First-principles data

•O≡Hf3 center near the interface of a-HfO2 with single-layer WS2, at a depth of 1.5 Å in amorphous HfO2 from interface 2
functional: HSE06+D3(BJ)
remark: one site in one model; one charge is only metastable; this method missed its lab check
mass-weighted displacement ΔQ between charge states 0 and -1: 4.2 amu^½ Å

cubic BN, point defect N(B), μ_tot(q = 0) = 0 μB, μ_tot(q = -1) = 1 μB
functional: HISS
mass-weighted displacement ΔQ between charge states 0 and -1: 1.87 amu^½ Å
largest atom displacement on changing charge state, 0/-1: 0.32 Å

cubic In2O3, point defect Ag(In), on In bonded to 6 O at 2.18 Å on average, magnetization 1 μB per cell at charge +1 and 0 μB per cell at charge 0, not the lowest-energy form at charge 0
functional: HISS
mass-weighted displacement ΔQ between charge states +1 and 0: 2.43 amu^½ Å
largest atom displacement on changing charge state, +1/0: 0.29 Å

O interstitial near the amorphous HfO2/amorphous In2O3 interface, 1.7 Å into the amorphous HfO2 from interface 2, bonded to 2 In + 1 O at charge +2, bonded to 2 Hf + 1 In at charge -2
functional: HSE
remark: one site in one model; a metastable level; not converged with the cell's size; its depth differs with its charge; this method missed its lab check; includes rebonding
mass-weighted displacement ΔQ between charge states +2 and +1: 20.6 amu^½ Å

near-interface oxygen vacancy in the Al2O3/In-terminated InP(001) stack, 3.5 Å into the amorphous Al2O3 from interface 1, the upper cation-terminated (001) face of InP against Al2O3, at a site bonded to 3 Al
functional: HSE
remark: one site in one model; one charge is only metastable; includes a wider rearrangement of the stack; a lower structure may be missing; this method missed its lab check; includes rebonding
mass-weighted displacement ΔQ between charge states +2 and 0: 18.1 amu^½ Å

wurtzite ZnO (#186), point defect Se(O), μ_tot(q = +1) = 1 μB, μ_tot(q = 0) = 0 μB
functional: DD-r2SCAN
mass-weighted displacement ΔQ between charge states +1 and 0: 2.39 amu^½ Å
largest atom displacement on changing charge state, +1/0: 0.19 Å

Ga vacancy near the interface between Al2O3 and As-terminated In0.5Ga0.5As(001), site 5.4 Å inside In0.5Ga0.5As from interface 1, where the upper (001) face of In0.5Ga0.5As, terminated by As, meets Al2O3, with 4 As nearest neighbours
functional: HSE
remark: one site in one model; one charge is only metastable; the defect moves or rebonds away from this site; this method missed its lab check; includes rebonding
mass-weighted displacement ΔQ between charge states +3 and +1: 17.6 amu^½ Å

θ-Al2O3 (#12), point defect v(O), on O bonded to 3 Al at 1.79 Å on average, magnetization 1 μB per cell at charge +1 and 0 μB per cell at charge 0, not the lowest-energy form at charge +1
functional: DD-r2SCAN
remark: one charge is never the lowest (negative U)
mass-weighted displacement ΔQ between charge states +1 and 0: 2.06 amu^½ Å
largest atom displacement on changing charge state, +1/0: 0.22 Å

alpha-quartz SiO2 (#154), (P(Si) + Mg(Si)) complex, μ_tot(q = +2) = 1 μB, μ_tot(q = +1) = 0 μB
functional: r²SCAN
remark: it has rearranged away from the named sites; the spin is unsure; one charge would lose its carrier to a band
mass-weighted displacement ΔQ between charge states +2 and +1: 3.17 amu^½ Å
largest atom displacement on changing charge state, +2/+1: 0.40 Å

interstitial O near the interface of SiO2 on Si0.75Ge0.25(001) strained to Si, 0.1 Å into the Si0.75Ge0.25 from interface 1, bonded to 2 Si at charge 0, bonded to 2 Si at charge -2
functional: HSE
remark: one site in one model; one charge is only metastable; its rebonding leaves an atom further out short of a bond; this method missed its lab check; includes rebonding
mass-weighted displacement ΔQ between charge states 0 and -2: 13.1 amu^½ Å

hexagonal La2O3 (#164), point defect Sb(La), N↑ − N↓ equivalent to 1 μB at q = -1 and 0 μB at q = -2, higher-lying local minimum at q = -1
functional: HISS
remark: one charge is never the lowest (negative U)
mass-weighted displacement ΔQ between charge states -1 and -2: 3.73 amu^½ Å
largest atom displacement on changing charge state, -1/-2: 0.22 Å

C (#227), point defect Na(C), μ_tot(q = -2) = 1 μB, μ_tot(q = -3) = 0 μB
functional: r²SCAN
remark: an unsure charge correction
mass-weighted displacement ΔQ between charge states -2 and -3: 0.67 amu^½ Å
largest atom displacement on changing charge state, -2/-3: 0.12 Å